{"compound": "Li2MgHgP2", "space_group": "I-42d", "method": "TASK", "theoretical Eg^dir − Eg (TASK) [eV]": 0.00}
{"compound": "orthorhombic SiAs2", "system": "temperature: 300, bands: hse06, carriers: holes, doping: 19", "method": "strained cells' stresses (r2SCAN)", "longitudinal modulus used as AMSET input [GPa]": 36}
{"compound": "ScSbO4", "space_group": "P21/c", "method": "DFT-r2SCAN", "phonon thermal conductivity κph in the direction where it is highest, from the Boltzmann equation with r2SCAN at 300 K [W m-1 K-1]": 24.00, "lattice heat conductivity over linear thermal expansivity (λ_lat/α) at 300 K with the r2SCAN functional [MW/m]": 5.44}
{"compound": "SnIF", "space_group": "P4/nmm", "system": "gap: HSE06, wavelength: 248, period: 100, width: 30, height: 150", "method": "Meep, on r2SCAN with the gap of HSE06", "wire grid polarizer contrast ratio at 248 nm [dB]": 44.2, "wire-grid polarizer transmittance at 248 nm [%]": 38}